Computed values

Si(OEt)4 adsorbed on Mo(110), with half a layer of O in threefold hollows (2×1), associative (non-dissociative) adsorption at 0.89 nm⁻² by rev-vdW-DF2 (remark: not checked against measurements; at best metastable, as a reacted form is lower in r2SCAN+rVV10) => E_ads (negative for stable adsorption) -1.40 eV